{"compound": "InVF₃", "space_group": "Pm-3m", "method": "WC", "largest atomic spin magnetic moment [μ_B]": 2.162}
{"compound": "LiFeZr2O6", "space_group": "R3", "method": "r²SCAN", "largest atomic spin magnetic moment [μ_B]": 4.063}
{"compound": "CoSiSO₂", "space_group": "Pmc2₁", "system": "at 4 GPa", "method": "AM05+U+SOC", "largest atomic spin magnetic moment [μ_B]": 2.533, "maximum absolute m_orb over all atomic sites [μ_B]": 0.138}
{"compound": "NiTl₂Br₅", "space_group": "I4mm", "method": "r²SCAN", "largest atomic spin magnetic moment [μ_B]": 0.919}